With r²SCAN+D3(BJ), we obtain for the Ca3CuIn3Si2(10-10) surface [P-62m] (slab thickness = 6.2 Å) a work function of 3.49 eV. Calculations on the BaCu2HfSe4(0 0 1) surface [I222] (slab thickness = 12.7 Å) with DFT (r2SCAN) yield a surface energy of 0.23 J/m². With MEAM (force field), we obtain for the CuPt2(0 1 0) surface [Cmcm] (slab thickness = 11.5 Å) a surface energy of 2.02 J/m². Calculations on Al8Pd7Si [Fd-3m] (large pair separation) with DFT (r2SCAN) yield a density of states within about 0.4 eV of the Fermi level of 0.254 states/eV per atom. Calculations on a P dopant on an O site (P_O) (site 1 of 3) in gamma-trititanium pentoxide [C2/c] (1 out of 20) with hybrid DFT (HSE06) yield a substitution energy of 5.93 eV. Calculations on Cu5Pt2Rh [I4/mmm] with LDA+SOC yield a density of states within about 0.4 eV of the Fermi level of 0.814 states/eV per atom. Calculations on the AuBiIn(11-20) surface [P63mc] (slab thickness = 9.0 Å) with DFT-PBEsol yield a density of states within about 0.2 eV of the Fermi level of 0.364 states/eV per atom. Experiment gives W (bcc, Im-3m) a mean surface energy of 2.8 J/m². With DFT-PBEsol, we obtain for the tungsten(3 1 1) surface [Pm-3n] (slab thickness = 3.6 Å) a surface energy of 3.65 J/m². With PET-OMAD-S (machine-learned potential), we obtain for the AuLa2Si2Zn(11-20) surface [P-6m2] (slab thickness = 10.6 Å) a surface energy of 1.12 J/m². Calculations on Au3CuLi16 [I4/m] with r²SCAN+SOC yield a density of states within about 0.4 eV of the Fermi level of 0.327 states/eV per atom and an energy of mixing from AuLi4 and CuLi4 in the I4/m structure of 0.285 meV/atom. With PBEsol+SOC, we obtain for rock-salt cadmium(II) oxide a density of states within about 0.2 eV of the Fermi level of 0.247 states/eV per atom and a mean Fermi velocity of 2.265 10⁵ m/s. Calculations on Nb5Ni9Ti [Cm] with DFT (r2SCAN) yield a density of states within about 0.4 eV of the Fermi level of 0.929 states/eV per atom and an energy of mixing from Ti2Ni3 and Nb2Ni3 in the C2/m structure of 0.934 meV/atom. Calculations on the Co5Rh2(11-20) surface [R-3m] (slab thickness = 3.8 Å) with DFT (r2SCAN) yield a surface energy of 2.39 J/m². Calculations on a P dopant on a C site (P_C) (site 4 of 8) in C4Si3Ti [P3m1] (3.12% P substitution) with DFT (r2SCAN) yield a calculated widest gap near the Fermi level of 1.308 eV and a calculated gap between filled and empty levels of 0.000 eV. Calculations on Ga3Zn3Zr2 [Pmmm] with r²SCAN+SOC yield a density of states within about 0.4 eV of the Fermi level of 0.245 states/eV per atom. Calculations on As substituting for Ge in Sr3Ga2GeSi [C2] (1 in 5) with DFT-PBEsol yield a density of states within about 0.4 eV of the Fermi level of 0.349 states/eV per atom. With DFT (r2SCAN), we obtain for IrNi2Pd3 [Amm2] a volume of 13.7 Å³ per atom. Calculations on Ca2Rh3CuSb4 [C222] with optB88-vdW yield a density of states within about 0.4 eV of the Fermi level of 0.553 states/eV per atom. In the lab, SiS2 (Ibam) shows a formation enthalpy of -250.6 kJ/mol, or -0.8658 eV/atom (298 K). Calculations on silicon disulfide [P21/c] with DFT (r2SCAN) (remark: doubtful: it includes the strain energy of another functional's geometry) yield a formation energy of -0.76 eV per atom. With DFT (r2SCAN), we obtain for a neutral interstitial Cu atom (Cu_i) in Ba3Hf2O9V [P-3m1] (30 atoms per supercell, pure elements as reference) (remark: doubtful) a formation energy of 4.01 eV. Calculations on HgLi2S3SnTe [Cm] with DFT (LDA) (remark: doubtful: it includes the strain energy of another functional's geometry) yield a formation energy of -0.73 eV per atom. With hybrid DFT (HSE06), we obtain for the Cr2SbTe6(11-20) surface [P-31m] (slab thickness = 7.0 Å) (remark: not the ground state; doubtful: it includes the strain energy of another functional's geometry) a surface energy of 0.53 J/m². With WC, we obtain for NbSi [P213] a density of states within about 0.2 eV of the Fermi level of 0.525 states/eV per atom. With hybrid DFT (HSE06), we obtain for the AgPdSc(0 1 0) surface [Cmcm] (slab thickness = 13.7 Å) a work function of 4.09 eV. Calculations on the BaCuIr(1 0 0) surface [C2/m] (slab thickness = 10.6 Å) with rVV10 (remark: doubtful: it includes the strain energy of another functional's geometry) yield a surface energy of 0.72 J/m². With hybrid DFT (HSE06), we obtain for the Cr2W(10-10) surface [P63/mmc] (slab thickness = 8.2 Å) a work function of 4.57 eV. With hybrid DFT (HSE06), we obtain for ordered Cd0.125Hg0.5Zn0.375S [P3m1] a calculated widest gap near the Fermi level of 1.046 eV and a calculated gap between filled and empty levels of 1.046 eV. With hybrid DFT (HSE06), we obtain for a neutral O vacancy defect (Vac_O) (next to 3 Al and 1 Ti) in Al4GeO10Ti [Amm2] (48-atom supercell) a mean outward shift of the defect site's first shell of neighbours of -0.014 Å and a largest shift of a host atom of 0.072 Å. Calculations on a neutral In vacancy defect (Vac_In) (site 3 of 5) in As4Ga2In5P3 [Cm] (42-atom supercell) with hybrid DFT (HSE06) yield a calculated gap between filled and empty levels of 0.000 eV, a net spin moment of the cell of 1 μB and a largest spin moment on one atom of 0.116 μB. Calculations on the Ga2PdRu(1 1 0) surface [Fm-3m] (slab thickness = 6.4 Å) with r²SCAN+SOC (remark: doubtful) yield a density of states within about 0.2 eV of the Fermi level of 0.522 states/eV per atom. Measurements on MnSeO4 (Pnma) find an ordered moment of 4.95 μB (β, ZnSO4 type, for Mn, 5 K, neutron diffraction). Calculations on MnSeO4 [Pnma] with DFT-PBEsol (remark: not the ground state) yield a largest spin moment on one atom of 4.170 μB. With DFT-PBEsol, we obtain for In2CrAlO6 [R3] an elastic constant C13 of 116.5 GPa, an elastic constant C33 of 229.2 GPa, an elastic constant C44 of 95.17 GPa, a largest spin moment on one atom of 2.495 μB and a Poisson's ratio (Hill average) of 0.287.